Computed values

1. Ba3Si6O12N2 in P-3: r2SCAN meta-GGA energy separation between the two highest valence bands 0.01 eV
2. monoclinic Cd2Si2AsP3 in C2: r2SCAN meta-GGA energy separation between the two highest valence bands 0.22 eV
3. Cs2PdI2Br2 in Pmm2: r2SCAN+rVV10 energy separation between the two highest valence bands 0.00 eV
4. orthorhombic CeRh2O5 in Pnma: r2SCAN meta-GGA energy separation between the two highest valence bands 0.00 eV
5. triclinic C15H13NO5 in P1: r2SCAN+rVV10 energy separation between the two highest valence bands 0.07 eV
6. monoclinic Li3ScIn2O6 in C2/m: r2SCAN meta-GGA energy separation between the two highest valence bands 0.01 eV
7. trigonal CaInP in P3m1: r2SCAN+rVV10 energy separation between the two highest valence bands 1.27 eV
8. rhombohedral Na4DySc3Te8 in R-3m: r2SCAN+rVV10 energy separation between the two highest valence bands 0.00 eV
9. cubic KMgBO3 in P213: r2SCAN meta-GGA energy separation between the two highest valence bands 0.00 eV
10. RbBrF2 in R-3m: r2SCAN meta-GGA energy separation between the two highest valence bands 0.00 eV
11. rhombohedral Na3TlF6 in R-3: r2SCAN meta-GGA energy separation between the two highest valence bands 0.00 eV
12. monoclinic La2MgHfO6 in P21/c: r2SCAN meta-GGA energy separation between the two highest valence bands 0.00 eV